monoclinic Sn4Ni4Cu6AgIn (No. 12)
functional: AM05
remark: doubtful: it includes the strain energy of another functional's geometry
energy relative to the composition-weighted average of AgCu3Ni2Sn2 and InCu3Ni2Sn2 in their R-3m forms: 26.47 meV per atom